DFT results

r2SCAN gives a freestanding 1.93-nm-thick (0001)-oriented thin film of IrAl3 (P63/mmc, no. 194) (15 atomic layers, Al termination top and bottom, bulk-truncated d_12 = 1.32 Å to the mixed Al/Ir layer, 300 K, I ∥ [1-100]) (remark: not checked against measurements; magnetic here, unlike the bulk, perhaps spuriously) a ballistic conductance per width (Fermi level shifted by -0.2 eV) of 8.34 G₀/nm, a ballistic conductance per width (Fermi level shifted by -0.1 eV) of 7.63 G₀/nm, a ballistic conductance per width (Fermi level shifted by +0.1 eV) of 8.04 G₀/nm and a ballistic conductance per width (Fermi level shifted by +0.2 eV) of 8.09 G₀/nm.
HSE06 predicts that a Ge–N defect pair (Ge(La)–N(O)) in A-type lanthanum oxide (charge +1, spin 1/2, on the O site with 4 La at a mean 2.39 Å, about C1 symmetry, nucleus: La with 7 O at 2.40 to 2.75 Å, 4.98 Å from the atom with the most spin) (remark: this charge is never the stable one) has a net spin on the atom (in its Voronoi cell) of 0.004 electrons, a net s spin on the atom (in its PAW sphere) of 0.001 electrons, a net p spin on the atom (in its PAW sphere) of 0.002 electrons, a net d spin on the atom (in its PAW sphere) of 0.001 electrons and a net f spin on the atom (in its PAW sphere) of 0.001 electrons.